crystal & symmetry & method & cell volume per atom [Å^3/atom] \\
\hline
Ti3Co2PtSi3 & Cm & PET-OMat-S (machine-learned potential) & 15 \\
IrYSi$_3$ & I4mm & r2SCAN & 17 \\